Calculated properties

According to r2SCAN+SOC, tetragonal Hf2FePdSb2 (I-42d) has a spin-orbit-induced spin splitting in the valence band of 6 meV and an energy separation of the spin-split conduction bands of 1 meV.

According to r2SCAN, orthorhombic Ti2MoAl3 (Cmmm) has a total magnetic moment per atom of 0.05 μB per atom.

According to r2SCAN, La2PdCu3Sb4 (P-4m2) has a volume per atom of 22.2 Å3/atom.

At the r2SCAN level, hexagonal YAu2In (P63/mmc) shows an unscreened plasma energy of the conduction electrons of 4.84 eV, a minimum Drude plasma frequency over polarization directions of 3.92 eV, a lowest plasmon frequency of 11.59 eV, a fraction of incident sunlight absorbed by an opaque specimen of 40 %, a VLT (10 nm film) of 33 % and a spectral extent of optical hyperbolicity of 0.00 eV.

According to r2SCAN, tetragonal CrMnCuAu (I-4m2) has an unscreened plasma energy of the conduction electrons of 5.23 eV, a minimum Drude plasma frequency over polarization directions of 4.87 eV, a lowest plasmon frequency of 10.87 eV, a fraction of incident sunlight absorbed by an opaque specimen of 45 %, a VLT (10 nm film) of 23 % and a spectral extent of optical hyperbolicity of 0.00 eV.

At the r2SCAN level, monoclinic Ni8Ga2Si (C2/m) shows a shear modulus of 62.7 GPa, an elastic modulus of 171 GPa, a lateral contraction ratio ν of 0.36, a mass density of 8.77 g cm⁻³, a bulk modulus of 206 GPa and a universal anisotropy index A^U of 2.9.

At the r2SCAN+rVV10 level, orthorhombic C3H10CdCl3N (Pnma) shows a bulk modulus divided by modulus of rigidity of 1.98, a longitudinal sound velocity of 3.44 km/s, a v_t of 1.89 km/s, a Debye sound velocity v_D of 2.10 km/s, a Debye temperature T_D of 278 K and a κ_ph,min of 0.79 W m⁻¹ K⁻¹.

According to r2SCAN+rVV10, monoclinic Na2BiInTe4 (P2/m) has a per-atom electron population of the occupied Bi(6s) states of 2.0, a normalized first moment of the occupied Bi 6s projected density of states about the VBM of -10.28 eV, a per-atom electron population of the occupied Bi(6p) states of 2.5, a per-atom electron population of the occupied In(5s) states of 1.1, a normalized first moment of the occupied In 5s projected density of states about the VBM of -5.45 eV and a per-atom electron population of the occupied In(5p) states of 1.7.

At the r2SCAN level, Ta2Pd9Au (P4/mmm) shows an interband ε_2 at 3 eV of 23 and an interband ε_2 at 5 eV of 7.0.

According to r2SCAN+SOC, tetragonal Ta2Co2Rh (P4/mbm) has a MAE density of -2.89 MJ/m³ and a MAE of -0.63 meV per magnetic atom.

At the r2SCAN+rVV10 level, monoclinic PtTeS (C2/m) shows a Re ε_r at 633 nm wavelength of 8.3 and an optical dielectric constant (imaginary part, 633 nm) of 22.

At the r2SCAN level, monoclinic ZnMoO4·H2O (C2/c) shows a theoretical VBM–CBM gap of 3.64 eV.

At the r2SCAN+rVV10 level, tetragonal CsCmTe4 (P4/nbm) shows a nearest-neighbour Te–Te distance of 2.80 Å, a d_NN(Cm–Te) of 3.24 Å and a first-neighbor distance r(Cs–Te) of 3.91 Å.

At the r2SCAN level, orthorhombic KAu4Sn6 (Fddd) shows an ω_p of 3.59 eV, a root-mean-square Fermi velocity of 6.44 ×10⁵ m/s, a ρ·λ of 26.8 ×10⁻¹⁶ Ω m², a lowest Drude plasma frequency of 2.29 eV, a maximum plasma frequency of 4.11 eV and a resistivity scaling figure of merit ρλ for the best axis of 20.0 ×10⁻¹⁶ Ω m².

At the r2SCAN level, monoclinic LiSr2Nb3O10 (C2) shows a m_e* along b of 0.32 mₑ and an electron effective mass along a of 0.33 mₑ.

At the r2SCAN level, orthorhombic Zr3Rh2Cu (Cmmm) shows a ρ × λ (worst axis) of 14.7 ×10⁻¹⁶ Ω m².

At the r2SCAN level, trigonal ZrCu2As2 (P-3m1) shows a formation energy from the elements of -0.58 eV atom⁻¹.

At the r2SCAN level, orthorhombic Y2Hf5Ir3 (Cmc21) shows a theoretical VBM–CBM gap of 0.00 eV.

At the r2SCAN+rVV10 level, tetragonal Hg2PaBr5 (I4/mmm) shows a total magnetic moment per atom of 0.00 μB per atom.

According to r2SCAN shifted to the HSE06 gap, tetragonal SrEuCl2F2 (P4mm) has an ordinary index n_o at 589 nm (E ⊥ c) of 1.74 and a c-axis refractive index at 589 nm of 1.71.

According to r2SCAN, BaPt2GeBi (P21/m) has a first-neighbor distance r(Pt–Ge) of 2.48 Å, a first-neighbor distance r(Pt–Bi) of 2.89 Å and a first-neighbor distance r(Ba–Pt) of 3.21 Å.

According to r2SCAN+U shifted to the HSE06 gap, triclinic Na4VO4 (P-1) has a theoretical absorption edge offset above E_g of 0.22 eV, a threshold energy for direct absorption of 10 per micrometer of 5.57 eV, an absorption coefficient at 589 nm from direct transitions of 0.00 per μm and a η_max of an ideal 0.5 μm thick solar cell (direct transitions only) of 10.1 %.

At the r2SCAN level, trigonal Dy2CF2 (P-3m1) shows a first-neighbor distance r(Dy–F) of 2.37 Å and a first-neighbor distance r(Dy–C) of 2.51 Å.

According to r2SCAN, orthorhombic Mg3Rh2P2 (Pbcm) has a first-neighbor distance r(Rh–P) of 2.31 Å and a first-neighbor distance r(Mg–P) of 2.65 Å.